Simulation summary

Within DFT (PBEsol), Fe4Pt (I4/m) (120-degree spiral spin configuration) is found to have a largest atomic spin magnetic moment of 2.232 μ_B and a ΔE vs. the FM-start solution of 263.7 meV per Fe atom.
Within PBEsol+D3, InGaMgO4 (R3m) is found to have a heat of formation of -2.16 eV/atom.
Within HISS, Mn2Fe3Pd2Ni3 (P4/mmm) is found to have a density of states within about 0.2 eV of the Fermi energy of 0.263 states/eV per atom, a degree of spin polarisation around EF of -23.25 % and a largest atomic spin magnetic moment of 4.168 μ_B.
Within HSE06 hybrid DFT, Mo4AgGeC2 (P-6m2) is found to have a bulk modulus B of 207 GPa.
HgS (Pnma) was studied in PBEsol+D3, where its calculated band gap equals 1.60 eV. Measurements on HgS (red HgS, P3121) find a band gap of 2.1 eV.
HfRu3C (Pm-3m) (+0.8% biaxial strain in the (110) plane) was studied in DFT (PBEsol), where its atomic volume equals 13.3 Å^3/atom.
ordered Cd0.6Zn0.4Se0.4Te0.6 (R3m) (shear strain of +2.25% between the [1-100] and [0001] directions) was studied in Stillinger-Weber (force field), where its E(ε) − E(0) equals 1.020 meV atom⁻¹ and its shear stress equals 0.496 GPa.
Mg2In3MnS8 (R-3m) (at 0.5 GPa) was studied in r2SCAN meta-GGA, where its cell parameter a equals 7.566 angstrom, its unit-cell edge length c equals 18.28 angstrom, its density equals 3.872 g/cm3, its avg. NN distance rNN equals 2.482 angstrom, its d_min(S–first shell) equals 2.430 angstrom and its longest S–X distance (X = first-shell neighbor) equals 2.619 angstrom.